Computed values

At the optB88-vdW//r2SCAN+rVV10 level, the reaction [C6H13S]* + MoO2Cl2 → Cl* + [C6H13S]MoO2Cl at a full inhibitor layer of hexanethiol (bound by HexSH + OH* → C6H13S* + H2O; 4.5 per nm²) on amorphous Al₂O₃ with 7.2×10¹⁴ OH/cm² (simulation cell cross-section 1.11 nm²) (remark: not checked against measurements; from a constrained structure, not a true saddle; one patch of a glass that a learned potential made; the slab has a lower form) shows an energy of the transition state with respect to the separated reactants of -0.21 eV and an activation barrier from the adsorbed state of 0.30 eV.
At the PBE0-D3(BJ) on r2SCAN+rVV10 geometries level, the reaction B-O + HF → B-F + H-O of one molecule with one B-O bond in borosilicate glass with four B to 15 Si (modelled as Si30B8O72) (at one 1.36 Å bond picked as typical, with the attacked B bonded to 3 O, and the leaving O to 1 B and 1 Si at an angle of 125° to the bond) (remark: barely checked against measurements; the glass is a bond-switching model; probably about 0.2 eV too low, to judge by coupled cluster on molecules; the attacked bond doesn't fully break) shows a TS energy (relative to the isolated molecule and bare glass) of 0.76 eV and an activation energy relative to the molecule's lowest-energy state next to the bond of 1.14 eV.